We ran DFT-r2SCAN on BaTcO3 (Pm-3m, No. 221) and found that its calculated band gap is 1.45 eV.

We ran r2SCAN+D4 on CH3SCl5 (P-1, No. 2) and found that its calculated band gap is 3.08 eV.

We ran DFT-HSE06 on stannite-type Cu2HgGeTe4 and found that its calculated band gap is 0.37 eV.

When chlorothiodithiazyl chloride (P2_1, No. 4) is calculated with DFT-HSE06, the calculated band gap is 2.40 eV.

We ran DFT-HSE06 on ZnIn3AsSe4 (P1) and found that its calculated band gap is 1.66 eV.

We ran DFT-PBE on LiRhPtAl4 (P4/mmm) and found that its calculated band gap is 0.00 eV.

We ran DFT-HSE06 on BaSi3P2S4 (C2) and found that its calculated band gap is 3.05 eV.

We ran DD-r2SCANH with spin-orbit coupling on BaSrTiO4 (C2/m) and found that its calculated band gap is 6.54 eV.